First-principles data

formula; space group; theory; total magnetic moment per atom [μB/atom]
intermetallic VIrBe4; F-43m; r2SCAN; 0.32
AgMg2AlTe4 (silver magnesium aluminum telluride); I-42m; r2SCAN+rVV10; 0.00